Calculated properties

Fe8Co2Ga (space group C2/m), (601) surface / r2SCAN / surface energy σ 2.42 J/m2
InBi(311) surface (space group Fm-3m, No. 225) / r²SCAN+rVV10 / surface energy σ 0.54 J/m2
Ba3(BO3)P (space group P63/mmc), (10-10) surface / r²SCAN+rVV10 / surface energy σ 0.86 J/m2
ScReAl(031) surface (space group Imma, No. 74) / r2SCAN / surface energy σ 2.03 J/m2
NbVCr(100) surface (space group Imma, No. 74) / r2SCAN / surface energy σ 2.88 J/m2
MnFe<sub>5</sub>(106) surface (space group Amm2, No. 38) / r2SCAN / surface energy σ 2.23 J/m2
Ta3W (space group Immm), (001) surface / r2SCAN / surface energy σ 2.89 J/m2
Cd<sub>2</sub>HfO<sub>4</sub>(110) surface (space group C2/m, No. 12) / r2SCAN (remark: perhaps lowered by a distortion) / surface energy σ 0.71 J/m2
Re3Fe13 (space group Amm2), (111) surface / r2SCAN / surface energy σ 2.73 J/m2
ordered In<sub>0.75</sub>Ga<sub>0.25</sub>Sb(110) surface (space group P-43m, No. 215) / r²SCAN+rVV10 / surface energy σ 0.57 J/m2
Cr<sub>2</sub>SiO<sub>4</sub>(001) surface (space group Fddd, No. 70) / r2SCAN / surface energy σ 1.10 J/m2
Y3Ge4 (space group Cmcm), (010) surface / r2SCAN / surface energy σ 0.93 J/m2
NaIn<sub>2</sub>Ga(102) surface (space group P4/mmm, No. 123) / r²SCAN+rVV10 / surface energy σ 0.49 J/m2
CsTlMnCl4 (space group P4/nmm), (110) surface / r²SCAN+U+rVV10 / surface energy σ 0.30 J/m2
Li<sub>2</sub>NiF<sub>4</sub>(110) surface (space group Imma, No. 74) / r²SCAN+U / surface energy σ 0.60 J/m2
Cu<sub>2</sub>CdGeTeS<sub>3</sub>(001) surface (space group Cm, No. 8) / r2SCAN / surface energy σ 0.32 J/m2
Zr<sub>3</sub>N<sub>2</sub>(11-20) surface (space group R-3c, No. 167) / r²SCAN+rVV10 / surface energy σ 2.63 J/m2
AlSiTe3 (space group P-31m), (10-13) surface / r²SCAN+rVV10 / surface energy σ 0.25 J/m2
ScSbTe<sub>3</sub>(01-18) surface (space group R3m, No. 160) / r²SCAN+rVV10 / surface energy σ 0.46 J/m2
ScNb3C4 (space group Cmmm), (010) surface / r2SCAN / surface energy σ 1.58 J/m2
Ba<sub>2</sub>W<sub>3</sub>O<sub>10</sub>(100) surface (space group C2/m, No. 12) / r2SCAN / surface energy σ 0.63 J/m2
NaRh<sub>6</sub>As<sub>4</sub>(10-10) surface (space group P-6m2, No. 187) / r2SCAN / surface energy σ 1.36 J/m2
Ti<sub>3</sub>SiO(131) surface (space group Cmcm, No. 63) / r2SCAN / surface energy σ 1.94 J/m2
MgAg<sub>5</sub>(001) surface (space group Cmmm, No. 65) / r2SCAN / surface energy σ 1.02 J/m2
B11 TiAu (space group P4/nmm), (001) surface / r2SCAN / surface energy σ 1.58 J/m2
Ag<sub>2</sub>HgGeTe<sub>4</sub>(001) surface (space group I-4, No. 82) / r²SCAN+rVV10 (remark: may be polar) / surface energy σ 0.40 J/m2
ZrCu<sub>4</sub>Ag(211) surface (space group F-43m, No. 216) / PBEsol / surface energy σ 1.95 J/m2
BaAuZn<sub>2</sub>Ge(001) surface (space group I4mm, No. 107) / r2SCAN / surface energy σ 0.85 J/m2
Y<sub>4</sub>PdCd(100) surface (space group F-43m, No. 216) / r2SCAN / surface energy σ 1.19 J/m2
TiCo4Al3 (space group R-3m), (01-18) surface / r2SCAN / surface energy σ 2.32 J/m2
GeAs3Se6 (space group R3), (01-12) surface / r²SCAN+rVV10 / surface energy σ 0.23 J/m2
CaYZn10 (space group Pmmm), (013) surface / r2SCAN / surface energy σ 1.22 J/m2